Calculated properties

monoclinic BaSe2 [C2/c] by r²SCAN+rVV10 → enthalpy of formation -1.63 eV/atom
MnCoRuSb [F-43m] by r²SCAN → modulus of rigidity (G) 76 GPa, tensile modulus 200 GPa
hexagonal RbScO2 [P63/mmc] by r²SCAN → enthalpy of formation -2.94 eV/atom
monoclinic SbAsTe3 [C2/m] by r²SCAN+rVV10 → D_calc 6.19 g/cm3, energy relative to the most stable decomposition products -2 meV atom⁻¹, cohesive energy (E_coh) 2.74 eV/atom
cubic LiMoOsIr [F-43m] by r²SCAN+rVV10 → V/N 13.6 A^3/atom
rhombohedral InSiTe3 [R-3] by r²SCAN+rVV10 → magnetic moment 0.00 μB/atom
LiInSeS [R3m], bands: hse06, direction: fastest, kelvin: 300, field: 100, length: 50 by ensemble Monte Carlo (on r²SCAN's valleys corrected by HSE06) → mean electron velocity over the first 50 nm of travel (E = 100 kV/cm) 0.64 10⁷ cm/s, longitudinal electron mobility (∥ E, Monte Carlo) 86 cm²/(V s)
orthorhombic Ag3Au3In [Imm2] by r²SCAN → root mean square Fermi velocity 12.03 10⁵ m/s